Simulation summary

formula	case	method	remark	result
freestanding (011)-oriented HfO₂ thin film 8 cation layers thick, cut from the ferroelectric orthorhombic Pca2_1 phase	polar c axis, coverage of 4 H₂O per 37 Å² on each face	r2SCAN+rVV10	not checked against measurements; the bare film is only metastable; some molecules are loosely bound and turn easily; sensitive to the arrangement of H	ionisation potential shift relative to the clean slab (measured from the bulk valence band maximum, averaged over the two faces) -0.12 eV
alpha-cristobalite SiO₂ (101) surface carrying 4.9 × 10¹⁴ single silanols/cm²	band of the antisymmetric deformation of CH3 bonded to N (4 modes per cell) at the reacting site after the step O-HfCl3* + Me2NNH2 → O-HfCl2(NHNMe2)* + HCl (earlier: HfCl4 binds at O-H and loses Cl as HCl), lateral cell size 1.6 nm²	r2SCAN+rVV10	not checked against measurements; the product may have lower forms	IR band intensity per simulation cell (electric field along the surface normal) 14 km/mol